Calculated properties

| formula | space group | system | method | average volume per atom [Å³/atom] |
|---|---|---|---|---|
| GePSbZn2 | P4mm | pressurized to 6 GPa | PBE | 20 |